Simulation summary

InGaZnO4 (P2/m), Si on Ga's site next to a vacancy of In, Ga and Zn ordered in rows, charge -1, spin 1/2, on the In site with 6 O at a mean 2.19 Å, about C1 symmetry, nucleus: In with 6 O at 2.13 to 2.23 Å, 5.1 Å from the atom with the most spin; HSE (remark: the sign means little, as η is near 1); indium-115 quadrupole coupling constant eQV_zz/h -159 MHz; asymmetry parameter η 0.95
NF₃ adsorbed on the amorphous SiO₂ surface carrying 4.1 OH per square nanometre, coverage 0.69 per nm², intact; r2SCAN+rVV10 (remark: one small patch, and a learned potential made the glass; the surface is metastable, as it has a lower form; at best metastable, as a reacted form is lower in r2SCAN+rVV10); shortest adsorbate-surface N(ads)···O(surf) contact (non-bonded) 2.88 Å; largest change in d(F–N) from the free to the adsorbed molecule 0.004 Å